First-principles data

a hydrogen-like model (on r2SCAN+rVV10's band mass) run on BiSbTe₃ (P2/m), Hf(Sb) center (remark: a hydrogen-like estimate) finished: donor ionisation energy EC − ED calculated with HSE06 = 0.00 eV, min(ET − EV, EC − ET) for the deepest defect level in HSE06 = 0.00 eV
r2SCAN+rVV10 run on CrY₆Ge₂S₁₄ (P1) finished: ΔHf = -1.79 eV per atom
r2SCAN run on Chevrel phase Mo₆HoSe₈ finished: B0 = 81 GPa
r2SCAN run on Co₁₆Hf₆Ge₇(111) (Fm3̄m) finished: surface energy = 2.13 J/m²
r2SCAN+rVV10 run on Bi₂MnHf₄ (I4/mcm) finished: surface energy for the energetically favored orientation and termination = 0.78 J/m², work function Φ for the most stable facet and termination = 4.81 eV
r2SCAN run on Ca2ZnSi3 (Fmmm) finished: surface energy for the energetically favored orientation and termination = 0.70 J/m²
HSE06 run on Nb₂TaO₇F (Cmm2), non-spin-polarized finished: ΔHf = -2.88 eV per atom
r2SCAN run on Th2Ag2Zn15 (R-3m) finished: net spin moment = 0.00 Bohr magnetons per atom